formula & symmetry & method & result \\
\hline
hexagonal lanthanum(III) bromide & - & r2SCAN+rVV10 & ab-plane hole mass 3.0 mₑ; m$_h$* along c 1.3 mₑ \\
beta-ZrNiH & Cmcm & r2SCAN & interband ε$_2$ at 3 eV 12; interband ε$_2$ at 5 eV 8.6 \\
La$_2$YBi$_3$ & Immm & r2SCAN+rVV10 & average partial charge on lanthanum by Bader partitioning 1.55 e; average partial charge on yttrium by Bader partitioning 1.71 e; average partial charge on bismuth by Bader partitioning -1.60 e \\
HfMoC$_2$ & R3m & r2SCAN & abs. cross section per particle volume (small sphere in water, 400–700 nm) 6.7 μm²/μm³; abs. cross section per particle volume (small sphere in water, 700–1350 nm) 1.1 μm²/μm³ \\
Ag$_2$TeSe$_2$S & Cc & HSE06 & calculated band gap 1.03 eV \\
NiTiAsO6 & P-31c & r2SCAN+U & average volume per atom 10.1 Å^3/atom \\
LaMg$_2$Ga$_2$ & P4/mmm & r2SCAN & 5d orbital population per La atom (occupied states) 2.3; lanthanum 5d band centre (filled states only, Fermi level at zero) -1.62 eV; 4f orbital population per La atom (occupied states) 0.1; lanthanum 4f band centre (filled states only, Fermi level at zero) -1.10 eV; 4s orbital population per Ga atom (occupied states) 1.3; gallium 4s band centre (filled states only, Fermi level at zero) -6.25 eV \\
Na$_2$LaInI$_6$ & R3 & r2SCAN+rVV10 & calculated E$_g$ (direct) 2.66 eV; calculated band gap including spin-orbit coupling 2.53 eV \\